Compound	Space group	Theory	Unscreened plasma energy of the conduction electrons [eV]	Unscreened plasma energy (minimum over polarisation directions) [eV]	Energy of the lowest-lying plasmon [eV]	Solar absorptance of an opaque sample [%]	Daylight transmission at 10 nm thickness [%]	Width of the energy range where the principal components of Re ε differ in sign [eV]
tetragonal LiCaAlSi2	I-4m2	DFT (r2SCAN)	3.03	2.95	14.57	54	23	0.00